First-principles data

At the r2SCAN meta-GGA level, an O atom (bonded to 1 In, 1 Ga and 2 Zn; 3.11 Å from the defect) at an O vacancy holding one H (charge -1; as H on metal; the missing O was bonded to 1 In, 1 Ga and 1 Zn; nearest metals Ga at 2.0 Å, In at 2.1 Å, Zn at 2.4 Å, In at 3.2 Å and Zn at 3.5 Å) in a-In–Ga–Zn–O with cation ratio In:Ga:Zn = 1:1:4 (remark: not checked against measurements; a learned potential made the glass; it may ionize in a larger cell; metals trap two of the electrons, and in HSE06 such forms are almost never as stable as charge +1; without the cell's charged background, about 0.2 eV higher per unit of positive charge; with the core hole its sign may differ) shows an initial-state O 1s core-level shift (CLS) from the mean O binding energy in the defect-free film of -0.15 eV and a defect-induced initial-state shift in the O 1s binding energy of the same atom of -0.13 eV.
At the r2SCAN meta-GGA level, an O atom (neighbours Ga at 1.84 Å (which has 5 O), Zn at 1.96 Å (4 O), In at 2.10 Å (5 O); 2.51 Å from the defect) at an O vacancy holding one H (charge -1; as H on metal; the missing O was bonded to 3 Ga; nearest metals In at 1.6 Å, Zn at 1.7 Å, In at 2.6 Å, Ga at 2.7 Å and Zn at 3.9 Å) in a-In–Ga–Zn–O with cation ratio In:Ga:Zn = 1:2:1 (remark: not checked against measurements; a learned potential made the glass; metals trap two of the electrons, and in HSE06 such forms are almost never as stable as charge +1; without the cell's charged background, about 0.2 eV higher per unit of positive charge; with the core hole its sign may differ) shows an initial-state O 1s core-level shift (CLS) from the mean O binding energy in the defect-free film of -0.13 eV and a defect-induced initial-state shift in the O 1s binding energy of the same atom of -0.84 eV.